{"formula": "CaSr₂BaSe₄", "sg": "No. 10", "case": "-1% axial strain in the [100] direction", "xc": "HSE06", "distance from strontium to the furthest atom in its first coordination sphere [Å]": 3.197, "average strain perpendicular to the loading direction [%]": 0.268}
{"formula": "Sr2MgAlIn2", "sg": "Cm", "case": "+2.25% uniaxial strain along [010]", "xc": "r2SCAN", "distance from strontium to the furthest atom in its first coordination sphere [Å]": 4.333, "average strain perpendicular to the loading direction [%]": -0.544}
{"formula": "Zn₂SrO₃", "sg": "No. 71", "case": "-4.5% (001) biaxial strain", "xc": "PBEsol", "distance from strontium to the furthest atom in its first coordination sphere [Å]": 2.621, "strain perpendicular to the (001) plane [%]": 4.208}
{"formula": "strontium monoaluminate (SrAl₂O₄)", "sg": "No. 5", "case": "+0.75% (010) biaxial strain", "xc": "r2SCAN", "distance from strontium to the furthest atom in its first coordination sphere [Å]": 2.711, "strain perpendicular to the (010) plane [%]": -0.660}